{"formula": "(11-20)-oriented Th2AsON surface", "sg": "P3m1, no. 156", "xc": "r2SCAN+rVV10", "specific surface energy [J/m^2]": 1.44}
{"formula": "strontium hexaaluminate (SrAl12O19)", "case": "(10-11) surface plane", "xc": "r²SCAN", "remark": "may be polar", "specific surface energy [J/m^2]": 2.34}